DFT results

MgSnGe4O6, two-dimensional (2D) nanosheet | DFT (r2SCAN) (remark: doubtful: the cell and its end members may not have kept one structure) | energy of mixing from MgSn5O6 and MgGe5O6 as such sheets: -1.450 meV/atom